DFT results

Ra$_{2}$TeH$_{2}$ (I4/mmm, no. 139) by DFT-r2SCAN -> average electron effective mass 0.39 m_0